1. orthorhombic intermetallic Nb₅Pd [Cmmm, no. 65], (010)-plane biaxial strain: +2%: DFT-r2SCAN first-shell Nb bond distance (max.) 3.387 Å, ε⊥ (normal to the (010) plane) -1.979 %
2. orthorhombic intermetallic NbGa [Cmcm, no. 63], (010)-plane biaxial strain: -1.5%: DFT-r2SCAN first-shell Nb bond distance (max.) 3.132 Å, ε⊥ (normal to the (010) plane) 1.107 %
3. TiNbRu3Ga [Amm2], +3% uniaxial strain along [001]: DFT-r2SCAN first-shell Nb bond distance (max.) 3.180 Å, average Poisson strain -0.853 %
4. orthorhombic intermetallic NbW [Cmmm, no. 65]: DFT-r2SCAN first-shell Nb bond distance (max.) 2.794 Å
5. Mg4TaNbN6 [Cm], at 10 GPa: DFT-r2SCAN first-shell Nb bond distance (max.) 2.140 Å, (V − V0)/V0 -12.23 %